{"compound": "vanadium disilicide (VSi2)", "space_group": "P6222", "system": "interstitial C atom (C_{i}), lowest-energy site, C coordinated by 4 Si and 4 V, C from CH4 with H2 as by-product", "method": "PBEsol on rescaled r2SCAN geometries", "remark": "not checked against measurements", "energy of solution ΔE_sol (ZPE not included) [eV]": 4.03, "energy of dissolution (r2SCAN ZPVE included) [eV]": 3.48}
{"compound": "GeSe2 in non-crystalline form", "system": "reaction Ge-Se + HF → Ge-F + H-Se of one molecule with one Ge-Se bond, single 2.56 Å bond picked for low TS energy, attacked Ge 2-fold coordinated by Se, leaving Se 2-fold coordinated by Ge, bond angle at that Se 111°", "method": "rev-vdW-DF2 on r2SCAN+rVV10 geometries", "remark": "not checked against measurements; a learned potential made the glass", "energy of the molecular precursor state relative to the gas-phase molecule plus the empty glass [eV]": -0.08}
{"compound": "β-gallium oxide", "space_group": "C2/m", "system": "complex formed by Ga-site Ca and Ga-site Al (Ca_{Ga}–Al_{Ga}), charge +1, spin 1, on the Ga site with 6 O at a mean 2.00 Å and the Ga site with 6 O at a mean 2.00 Å, about C1 symmetry, nucleus: Al with 6 O at 1.88 to 1.96 Å, part of the defect, 5.24 Å from the atom with the most spin", "method": "r2SCAN on HSE06 geometries", "remark": "the isotropic part lacks core polarization", "a_iso(²⁷Al) [MHz]": -7.83, "²⁷Al anisotropic hyperfine constant b (A∥ = a + 2b) [MHz]": 0.46}
{"compound": "otherwise clean InSb(110) surface", "system": "reaction H2(g) + CH3* → H* + CH4(g) (exchange with a surface group; the molecule's H atom bonds to the surface group's C atom, and the rest of the molecule stays on the surface) at a surface In atom, with an H-terminated Sb neighbour, 1.80 nm² supercell", "method": "transition-state theory on r2SCAN+rVV10", "remark": "not checked against measurements", "log10 of the gas-surface reaction rate in s⁻¹ per free site at a reactant gas pressure of 1 Torr and 300 °C": -7.8, "log10 of the gas-surface reaction rate in s⁻¹ per free site at a reactant gas pressure of 1 Torr and 400 °C": -6.2, "log10 of the gas-surface reaction rate in s⁻¹ per free site at a reactant gas pressure of 1 Torr and 500 °C": -5.0}
{"compound": "monoclinic HfO2", "space_group": "P21/c", "system": "F on O's site next to Lu on Hf's site, charge +1, spin 1/2, on the O site with 3 Hf at a mean 2.08 Å, about C1 symmetry, nucleus: Lu with 6 O at 2.14 to 2.38 Å and 1 F at 2.22 Å, part of the defect, 2.38 Å from the atom with the most spin", "method": "r2SCAN on HSE06 geometries", "integrated spin magnetization in the atom's Voronoi volume [electrons]": 0.010}
{"compound": "gas-phase dissociative electron attachment e⁻ + Hf(NMe2)3(OSiH3) → Hf(NMe2)2(OSiH3) + NMe2⁻", "method": "r2SCAN-D4//ωB97X-D3(BJ)", "remark": "not checked against measurements", "reaction threshold energy from thermochemistry at 0 K [eV]": 3.45}
{"compound": "a 3-atom Zn cluster on bare NiAl(110)", "system": "lowest form found, unreacted with the surface", "method": "RPBE", "remark": "the same calculation in r2SCAN+rVV10 missed its lab check", "E_b = [n E_adatom/slab − E_cluster/slab − (n − 1) E_slab]/n [eV]": 0.07, "dissociation energy for loss of one atom as an isolated adatom [eV]": 0.14, "excess energy per atom relative to the bulk metal [eV]": 0.00, "binding energy per atom relative to free atoms (positive = bound) [eV]": 0.74}
{"compound": "hydrogen transfer to the surface (SiHCl3* → SiCl3* + H*) on Si-terminated C54-TiSi2(111) with an initial Br adatom density of 8.8 nm⁻²", "system": "in-plane cell area 1.36 nm²", "method": "rev-vdW-DF2", "remark": "this method missed its lab check on clean surfaces' barriers; the layer has a lower arrangement that the search missed; the surface itself rearranges; the search may have missed a lower arrangement of the layer; may include a further rebuilding of the surface; the layer is metastable", "apparent activation barrier, referenced to the gas-phase reactant [eV]": 1.23}
{"compound": "reaction Hf(HN(CH3)2)(N(CH3)2)Cp(NH)* → Hf(N(CH3)2)Cp(NH)* + HN(CH3)2* on Hf/N-terminated HfN(100)", "method": "rev-vdW-DF2", "TS Hf···N distance (bond cleavage) [Å]": 3.02, "magnitude of the imaginary vibrational wavenumber at the saddle point, slab kept rigid [cm^-1]": 47, "net adsorbate charge at the transition state from Bader analysis [e]": -0.80, "ZPE(TS) − ZPE(reactant state) [eV]": 0.00}
{"compound": "β-Si3N4(10-10) with NH2 and NH coverages of 4.5 and 4.5 nm⁻²", "system": "etch step (*N)2SiF2 + HF(g) → (*N)SiF3 + *NH (HF breaking the Si-N back bond; once the site has reacted with 1 HF), simulation cell of 1.32 nm²", "method": "r2SCAN+rVV10", "ΔZPE‡ (relative to the adsorbed state) [eV]": -0.04, "ZPE correction to the transition-state energy relative to the separated reactants [eV]": 0.02, "ΔZPE for reactant adsorption [eV]": 0.06, "zero-point energy correction to the reaction energy relative to the separated reactants [eV]": 0.13}
{"compound": "Si2N2O in non-crystalline form", "system": "reaction Si-N + H2S → Si-SH + H-N of one molecule with one Si-N bond, one typical 1.69 Å Si–N bond, bonded neighbours: 3 N and 1 O for the target Si, 3 Si for the outgoing N, whose back-bonds lie at 121° and 139° to the bond", "method": "r2SCAN+rVV10", "remark": "a learned potential made the glass", "calculated gamma-point energy gap of the simulation cell before exposure to the molecule [eV]": 3.60, "calculated reactant-state energy gap of the cell at the Gamma point (molecule alongside) [eV]": 3.53}
{"compound": "isolated Ta_ad on Al(111) (biaxial tension, ε = 3%)", "method": "r2SCAN+rVV10", "shortest distance to an Al atom at the transition state of the lowest-barrier hop [Å]": 2.49, "adatom height at the transition state of the easiest hop, relative to the clean surface's outermost atom [Å]": 1.69, "absolute Hirshfeld spin moment of the adatom at the saddle point of the easiest hop [μ_B]": 1.26}
{"compound": "O vacancy near the interface of amorphous SiO2 on single-layer MoS2", "system": "4.5 Å into the amorphous SiO2 from interface 1, total charge +1, reaction: Si-H-Si → Si-Si + H on a nearby anion", "method": "HISS", "remark": "one path at one site in one model; not checked against measurements", "forward activation energy [eV]": 2.26}
{"compound": "α-cristobalite SiO2(101) with 4.9 single silanols per nm²", "system": "N atom (in C8H20HfN2; bonded to 2 C and Hf; one of 2 alike) of the adsorbed product of the step O-Hf(NEt2)3* + H → O-Hf(NEt2)2* + HNEt2 (earlier: Hf(NEt2)4 binds at O-H and loses NEt2 as HNEt2), coverage 0.61 per nm²", "method": "HSE06 ΔSCF on r2SCAN+rVV10 geometries", "remark": "its lab check passed, but had no case like this; the product may have lower forms", "BE(N 1s) relative to E_vac of the surface prior to adsorption (single-line experimental calibration) [eV]": 402.59}
{"compound": "gaseous POF", "system": "name: fluorooxophosphorus", "method": "G0W0@ωB97X-D3(BJ)//ωB97X-D3(BJ)", "ionization energy of occupied level 1, counted from the highest, degenerate levels grouped [eV]": 12.2, "ionization energy of occupied level 2, counted from the highest, degenerate levels grouped [eV]": 13.8, "ionization energy of occupied level 3, counted from the highest, degenerate levels grouped [eV]": 16.6, "ionization energy of occupied level 4, counted from the highest, degenerate levels grouped [eV]": 17.4}
{"compound": "Pca21 La:HfO2 (12.5% La on the cation sublattice, 3.12% compensating V_O on the O sublattice, dopants filling adjacent (001) cation planes in sequence)", "system": "free of stress, Hf28La4O62 per cell, coherent 180° polarization switching through the tetragonal (t) phase", "method": "HSE06 on r2SCAN+rVV10 geometries", "remark": "the polar phase is strongly distorted; the tetragonal structure is no minimum here, so the path may pass by others", "calculated electronic band gap (at the transition state) [eV]": 4.7}
{"compound": "InF3 (01-12) surface", "system": "ligand transfer F* + Si(CH3)3(NMe2) → NMe2* + SiF(CH3)3, which hands NMe2 to a top In atom (originally bonded to 6 F), surface area of 1.17 nm² per cell", "method": "HSE06-D3(BJ)//r2SCAN+rVV10", "remark": "not checked against measurements; includes a rearrangement after desorption", "desorption energy (E_des) of the gas-phase product [eV]": -0.09}
{"compound": "pristine α-Fe2O3(01-12)", "system": "reaction Fe(OCH3)* + CH3OH(g) → Fe(OCH3)2* + H* (on O) at a top Fe atom (originally bonded to 5 O), surface area of 1.35 nm² per cell", "method": "r2SCAN+rVV10", "remark": "not checked against measurements", "reaction energy of the ligand's uptake [eV]": -0.56}
{"compound": "a shorted capacitor of polar (Pca21) Hf0.5Zr0.5O2 (001) between Si-ended CoSi2(001) electrodes", "system": "8 cation planes thick, ordered alloy, fluorite-type CoSi2 strained to fit the film, abrupt single-domain model, polarization counted from cubic fluorite, with 1/2 H added for each outermost cation at its top interface, polarized toward the top interface", "method": "r2SCAN+rVV10", "remark": "the same calculation in HSE06 missed its lab check; the electrode is strained by up to 5.1%", "electron Schottky barrier height with polarization pointing away from the interface [eV]": 1.46, "φ_Bn at the interface where P points from the film into the electrode [eV]": 0.98, "Schottky barrier for holes Φ_Bp (P away from the contact) [eV]": 3.12, "p-type SBH (polarization into the interface) [eV]": 3.60}
{"compound": "a-HfO2 on monolayer MoS2", "system": "Mo atom (bonded to 5 S at 2.38 to 2.39 Å and 1 Cl at 2.45 Å; bonded to the added Cl; 3.1 Å into the monolayer MoS2 from the other interface) at Cl on S's site with added H (charge +2; 0.6 Å into the monolayer MoS2 from the interface) in a stack", "method": "HSE06 ΔSCF on HSE06+D3(BJ) geometries", "remark": "atoms' shifts narrowly missed their lab check; one small model of the interface", "Mo 3d CLS vs. the same atom with the defect absent [eV]": 0.62}
{"compound": "bixbyite In2O3", "space_group": "Ia-3", "system": "Ag on In's site, on the In site with 6 O neighbours at a mean 2.19 Å, net spin 1 μB at charge +1 and 0 μB at charge 0, in a metastable form at charge +1", "method": "HISS", "remark": "such barriers missed their lab check, and real ones can be far lower", "ΔE_b for electron capture, q = +1 (classical, from potential energy curves along the configuration coordinate) [eV]": 0.48, "electron capture barrier from Marcus theory (initial charge state +1) [eV]": 0.61}
{"compound": "amorphous multicomponent oxide with In, Ga and Zn cations in a mole ratio of 1:3:6", "system": "O atom (bonded to 2 In and 2 Zn; 3.23 Å from the defect) at an O vacancy holding two H (charge +2; as one H on metal and a hydroxyl; the missing O was bonded to 3 In and 1 Zn; nearest metals In at 2.2 Å, In at 2.4 Å, Zn at 2.5 Å, In at 3.1 Å and In at 3.2 Å)", "method": "HSE06 on r2SCAN geometries", "remark": "such values missed their lab check; a learned potential made the glass", "¹⁷O quadrupolar coupling constant C_Q [MHz]": -2.50}
{"compound": "elementary step CH3N(CH)CHC(CH2)O* → CH3NCHC(CH2)O* + CH* over (Ni,Si)-terminated NiSi(010) indexed with b < a < c", "method": "optB88-vdW//rev-vdW-DF2", "remark": "not checked against measurements", "reaction energy for separately adsorbed reactants and products [eV]": -0.69}
{"compound": "a shorted capacitor of tetragonal (P4mm) BaTiO3 (001) on SrO-ended SrRuO3(001) and under Ir(001)", "system": "17 cation planes thick, ending in TiO2, cubic perovskite SrRuO3 and fcc Ir strained to fit the film, abrupt single-domain model, polarized away from the top interface, reached by spontaneous reversal from the opposite polarity", "method": "PBEsol on r2SCAN+rVV10 geometries", "remark": "not checked against measurements; sensitive to spin; a band edge is near the Fermi level in r2SCAN+rVV10, so carriers may spill into the film", "internal electric field along the film normal (positive along the polarization) [MV/cm]": -0.9}
{"compound": "AgCl (100) surface", "system": "reaction Ag* + Cl* + C2H6(g) → Ag(C2H5)* + HCl(g) at a top Ag atom (originally bonded to 4 Cl), surface area of 1.81 nm² per cell", "method": "r2SCAN+rVV10", "remark": "not checked against measurements; a state may be metastable; the whole slab distorted, so it may not be the real surface", "reaction energy of the ligand's uptake [eV]": 1.97}
{"compound": "amorphous multicomponent oxide with In, Ga and Zn cations in a mole ratio of 1:4:1", "system": "Zn atom (bonded to 3 O and 1 H; to 4 O without the defect; 1.69 Å from the defect) at interstitial H (charge -1; as H on metal; nearest metals Zn at 1.7 Å, Zn at 1.7 Å, Ga at 2.6 Å, Ga at 3.1 Å and In at 3.3 Å)", "method": "LAK on r2SCAN geometries", "remark": "such values missed their lab check; a learned potential made the glass; usually not the lowest form at this charge; the sign means little, as η is near 1", "⁶⁷Zn C_Q [MHz]": 11.2}
{"compound": "clausthalite (lead selenide)", "system": "interstitial P atom (P_{i})", "method": "r2SCAN+rVV10 with HSE06 band edges", "remark": "a lower state may be missing; spin-orbit coupling matters here, and is left out; this method missed its lab check", "E(-/0) - E_VBM [eV]": 0.32, "E_CBM - E(-/0) [eV]": 0.40}
{"compound": "orthorhombic Sb2Se3", "space_group": "Pnma", "system": "interstitial As", "method": "r2SCAN+rVV10 with HSE06 band edges", "remark": "a lower state may be missing", "E(+/3+) - E_VBM [eV]": 0.73, "E_CBM - E(+/3+) [eV]": 0.68, "E(-/+) - E_VBM [eV]": 0.78, "E_CBM - E(-/+) [eV]": 0.64}
{"compound": "amorphous oxide of Ga and Zn in the atomic ratio 1:2", "system": "O atom (bonded to 1 Ga and 2 Zn; 2.56 Å from the defect) at interstitial H (charge -1; as a hydroxyl; nearest metals Ga at 2.3 Å, Ga at 2.5 Å, Ga at 2.5 Å, Zn at 3.0 Å and Zn at 3.5 Å)", "method": "HSE06 on r2SCAN geometries", "remark": "such values missed their lab check; a learned potential made the glass; metals trap two of the electrons, and in HSE06 such forms are almost never as stable as charge +1", "¹⁷O quadrupolar coupling constant C_Q [MHz]": 4.78}
{"compound": "a-SiC:H (42 at.% H, Si40C44H60)", "system": "reaction Si-H + H2S → Si-SH + H2 of one molecule with one Si-H bond, local environment of one 1.49 Å bond selected for low product-state energy: target Si linked to 1 H and 3 C, outgoing H to 1 Si", "method": "r2SCAN+rVV10", "remark": "not checked against measurements; the glass is a bond-switching model", "energy of the molecular precursor state relative to the gas-phase molecule plus the empty glass [eV]": 0.65}
{"compound": "a (111) superlattice of perovskite SrTiO3 and BaZrO3", "system": "2 and 2 cation planes in turn, stress-free, space group P1, pseudocubic axes a ≤ b ≤ c, single domain at 0 K and fixed strain", "method": "DFT (PBEsol)", "remark": "the same calculation in r2SCAN+rVV10 missed its lab check; functionals disagree on how polar it is; the cell is polar, so this may be a frozen ferroelectric's response; omits the quantum motion that keeps real SrTiO3 non-polar", "dielectric constant κ normal to the layers, averaged over the field range ±1 MV/cm": 145, "polarization induced by 1 MV/cm normal to the layers, in the stiffer sense [μC cm⁻²]": 12.10, "dielectric energy density at 1 MV/cm normal to the layers, stiffer field direction [J/cm³]": 6.15, "ΔP at 1 MV/cm normal to the layers, softer sense [μC cm⁻²]": 13.34, "stored energy density at 1 MV/cm applied perpendicular to the layers, softer field sense [J/cm³]": 6.71}
{"compound": "oxygen on the arsenic site near the Al2O3/In0.5Ga0.5As(001) interface (As-terminated In0.5Ga0.5As)", "system": "9.4 Å into the In0.5Ga0.5As from interface 2, the lower As-terminated (001) face of In0.5Ga0.5As against Al2O3, at a site bonded to 2 Ga + 2 In", "method": "TASK", "remark": "one site in one model; the same calculation in HSE06 missed its lab check", "E_t − E_v (+1/-1), In0.5Ga0.5As [eV]": 0.61}